Calculated properties

formula; symmetry; system; theory; remark; off-centre displacement of the Si atom at charge -1 [Å]; off-centre displacement of the Si atom at charge -2 [Å]; off-centre displacement of the Si atom at charge -3 [Å]
rhombohedral YOF; R-3m; point defect Si_F; HSE06; this charge state isn't settled; 2.00; 0.76; 0.77